Calculated properties

Within harmonic transition-state theory on r²SCAN+rVV10//rev-vdW-DF2, the decomposition of surface-bound Rh(CH2CHCH2)2 to surface-bound Rh(CH2CHCH2)(CH2CHCH) and hydrogen adatom on Rh(100) (remark: the same calculation in rev-vdW-DF2 missed its lab check on barriers) is found to have a log10 k_f(200 °C) in s⁻¹ of 9.5, a log10 k_f(300 °C) in s⁻¹ of 10.2, a log10 k_f(400 °C) in s⁻¹ of 10.6 and a 300 °C reverse rate constant per site at unit coverages, log10(k/s⁻¹) of 7.0.

Within ωB97M-V//r²SCAN+rVV10 with a CCSD(T) cluster correction, the reaction Ga(CH3)2* + H* → GaCH3* + CH4(g) (elimination from an adsorbed fragment; the group's CH3 leaves with the other site's H) at two bonded surface atoms (Ge-Ga(CH3)2 and Ge-H) on otherwise H-covered Ge(110) (1.36 nm² cell) (remark: not checked against measurements) is found to have an E_rxn to fully separated products of 0.94 eV, a surface reaction energy excluding product desorption of 0.73 eV and an E_des of the gaseous product of 0.20 eV.

Within HSE06-D3(BJ)//r²SCAN+rVV10, the etch step (*N)Si(OH)3 + H2O(g) + H2O(g) → *NH + H2O(g) + Si(OH)4(g) (H2O breaking the last Si-N back bond, with a second H2O as the proton's relay; once the site has reacted with 2 H2O) on NH2/NH-terminated β-Si3N4(0001) (6.0 NH2/nm², 6.0 NH/nm²) (in-plane cell area of 1.50 nm²) is found to have a calculated thin-slab energy gap before the reaction step, taking surface states into account of 4.47 eV, an E_HOMO − E_vac of the slab before reaction of -5.23 eV, a slab LUMO energy vs. vacuum before the reaction step of -0.76 eV, a calculated HOMO–LUMO gap of the thin slab after the step (including surface states, any gaseous product removed) of 4.17 eV, an E_HOMO − E_vac of the slab (after the step, any gaseous product desorbed) of -4.90 eV and a lowest unoccupied eigenvalue of the reacted slab, referenced to the vacuum level, with no gas-phase products present of -0.73 eV.

the gas-phase abstraction reaction of SiH2Cl2 with GeH3 to give SiH2Cl and GeH3Cl was studied in CCSD(T)//ωB97X-D3(BJ), where its ΔH_rxn at 298 K equals 54.1 kJ mol⁻¹.

Within PBEsol, a single H adatom on Pd(100) (remark: the same calculation in r2SCAN+rVV10 missed its lab check on barriers) is found to have a minimum activation energy for surface diffusion by hopping of 0.051 eV.

A Pd_C center in WC (P-6m2) (rich limits from the elemental reference phases or the onset of spontaneous vacancy formation, neglecting secondary compound phases) was studied in PBEsol on r²SCAN geometries (remark: not checked against measurements), where its dissolution energy of Pd from bulk Pd (W-rich) equals 7.44 eV and its dissolution energy of Pd from bulk Pd (C-rich) equals 7.93 eV.

Within harmonic transition-state theory on rev-vdW-DF2, the reaction SiH3CH3* → CH3* + SiH3* on Ni/Si-terminated NiSi(111) precovered with 1.9 dmap per nm² (1.54 nm² cell, dmap: 1-dimethylamino-2-propoxide) (remark: this method missed its lab check on clean surfaces' barriers; an adsorbed state may be short-lived; the layer has a lower arrangement that the search missed; a lower path, on which other bonds change too, may exist) is found to have a log10 k_f(200 °C) in s⁻¹ of -6.6, a log10 k_f(300 °C) in s⁻¹ of -3.5 and a log10 k_f(400 °C) in s⁻¹ of -1.3.

Within rev-vdW-DF2, an adlayer of dmbd on Al/Ru-terminated RuAl(110) (1.01 nm² cell, dmbd: 2,3-dimethylbutadiene) (remark: at best metastable in rev-vdW-DF2; a forced packing, past saturation) is found to have a work function for an areal density of 4.9 adsorbates per nm² of 3.55 eV and an average net Bader charge on each adsorbate at 4.9 nm^-2 of -0.67 e.

Within HSE06, the Li_Al–Mg_Al complex in AlN (charge 0, spin 3/2, about Cs symmetry, nucleus: Al with 4 N at 1.87 to 1.89 Å, 3.74 Å from the atom with the most spin, mean of 2 alike) (remark: the isotropic part lacks core polarization) is found to have an isotropic component of the aluminum-27 hyperfine interaction of -8.88 MHz and a ²⁷Al dipolar hyperfine coupling b (A_∥ = a_iso + 2b) of 0.36 MHz.

Within rev-vdW-DF2, a single In-for-N substitution in the top atomic plane of a TiN(100) slab (off-site relaxation of In) (remark: this method missed its lab check on pure metals; run without spin, though it may be magnetic) is found to have a substitution energy of In for N, In from gaseous InH3 minus 3/2 H2, N returned to gaseous NH3 minus 3/2 H2 of 0.37 eV.

the sixth transition state in the aqueous cleavage of the Si-N bond of Si(NH2)2(OH)-NHSiH3 (a cluster model of silicon nitride) by acid hydrolysis with H3O⁺ (4 further explicit waters, etchant at 1 mol/L, associative path; at this point: Si-N breaks) was studied in ωB97M-V/SMD//B3LYP-D4, where its Si–N(leaving group) Wiberg bond index equals 0.07, its IAO-derived charge of the silicon center equals 1.83 e and its IAO atomic charge on the departing N atom equals -1.01 e.

Within r²SCAN, Li on Be's site in wurtzite BeO (P63mc) (net spin 2 μB at charge +1 and 1 μB at charge 0) (remark: one charge would lose its carrier to a band; depends on the cell's size; from an extrapolated curve; such barriers missed their lab check, and real ones can be far lower) is found to have a Marcus barrier for hole capture in charge state 0 of 0.20 eV.